Q: What does r2SCAN+rVV10 shifted to the HSE06 gap give for Ge1 Na2 Rb2 S4 in C2/c?
A: The refractive index at 589 nm (at 8° from c) is 1.97, the refractive index at 589 nm (along b) is 1.98 and the refractive index at 589 nm (nearly perpendicular to the bc plane) is 1.99.

Task: estimate the r2SCAN+rVV10 result for Au1 La6 Te2 in P-62m (remark: metallic, and in good metals electrons carry most of the heat).
Answer: bulk over shear modulus 1.76, longitudinal sound speed 3.36 km/s, transverse sound speed 1.91 km/s, mean sound speed 2.12 km/s, Debye temperature 200 K and minimum lattice thermal conductivity 0.40 W/(m K)

Task: estimate the hybrid DFT (HSE06) result for Ba1 F1 Te1 in C2/m.
Answer: calculated least direct gap 2.38 eV, calculated band gap with spin-orbit coupling 2.12 eV and calculated least direct gap with spin-orbit coupling 2.27 eV

Q: What does DFT (r2SCAN) give for Ga4 La1 Ru1 in Pmma?
A: The volume is 19.0 Å³/atom.

Task: estimate the DFT (r2SCAN) result for K2UTeO7 in P21/c.
Answer: mean Bader charge (K) 0.88 e, mean Bader charge (U) 3.06 e, mean Bader charge (Te) 3.44 e and mean Bader charge (O) -1.18 e

Task: estimate the DFT (r2SCAN) result for Ti13Co8Al9 in R3m.
Answer: magnetisation 0.053 T and spin polarisation at Fermi level -2 %

Q: What does hybrid DFT (HSE06) give for Ge1 Na1 O12 P3 Ti1 in R-3?
A: The calculated band gap is 4.92 eV.

Q: What does r2SCAN+rVV10 give for 1T-NbSe2 in P-3m1?
A: The interband ε2 (3 eV) is 4.6 and the interband ε2 (5 eV) is 11.

Task: estimate the DFT (r2SCAN) result for Ni9GaB8 in Cmcm.
Answer: mean Bader charge (Ni) 0.18 e, mean Bader charge (Ga) 0.53 e and mean Bader charge (B) -0.27 e

Task: estimate the DFT (r2SCAN) result for HfTiPd6 in P4/mmm.
Answer: sizes of spin moments (with spin-orbit coupling, Ti) 0.27 μB

Task: estimate the DFT (r2SCAN) result for Au1 La1 Sn1 Sr1 in F-43m.
Answer: electrons per atom (filled shells, La 5d) 2.1, band centre from the Fermi level (filled shells, La 5d) -2.50 eV, electrons per atom (filled shells, La 4f) 0.2, band centre from the Fermi level (filled shells, La 4f) -1.55 eV, electrons per atom (filled shells, Au 5d) 9.8 and band centre from the Fermi level (filled shells, Au 5d) -4.53 eV

Task: estimate the r2SCAN+rVV10 result for Bi1 Rb3 Se3 in P213.
Answer: energy above hull 0.0 meV/atom, cohesive energy 3.00 eV/atom, density 4.55 g/cm³ and formation energy with spin-orbit coupling -1.095 eV/atom